Calculated properties

With DFT-r2SCAN, we obtain for Ti5Fe4In2 (Cmmm) (remark: the magnetic order is undecided) a largest local moment of 1.87 μB, a volume magnetization μ_0M of 0.08 T and a magnitude of the spin polarisation P at the Fermi energy of 24 %.
With DFT-r2SCAN, we obtain for an interstitial C atom in orthorhombic Ni3Sn2 (Pnma) a C binding energy (one added atom) of -2.22 eV, a lattice volume expansion due to a single carbon interstitial of 11.0 Å^3 and a net cell magnetic moment change ΔM for one added C atom of 0.00 μB.
Calculations on monoclinic HfW3Cl10 (C2/m) (gap: G0W0, wavelength: 589, thickness: 500) with r²SCAN with spin-orbit coupling, by independent particles and with the shift to G0W0's gap yield a spread in the absorption edge across light polarizations with SOC of 0.02 eV, an α at 589 nm with spin–orbit interaction of 0 per μm, a maximum theoretical photovoltaic efficiency of a 500 nm thick absorber layer including spin-orbit coupling of 0.0 %, an independent-particle electronic dielectric constant ε_∞ with SOC of 4.09 and an Abbe number with SOC of 25.4.
Calculations on a neutral missing Zn atom in monoclinic Zn24Se6S17 (Pm) (Zn-rich regime) with DFT-r2SCAN yield a ΔE_f of 0.5 eV.
Calculations on an orthorhombic PaCoSi(211) slab (Pnma) (spin-restricted) with DFT-r2SCAN yield a surface energy per unit area of 1.5 J m⁻².
With DFT-r2SCAN, we obtain for LaAlBr6 (Pnna) a magnetic moment per atom of 0.0 μB/atom.
Calculations on Ca2MgSe2F2 (R-3m) with DFT-r2SCAN yield a bulk modulus K of 66 GPa.
Calculations on Pd2ZnAl (Fm-3m) with DFT-r2SCAN yield a mass density of 9.02 g cm⁻³, a crystal binding energy relative to isolated atoms of 4.06 eV per atom and a density of states at the Fermi level of 0.34 per eV per atom.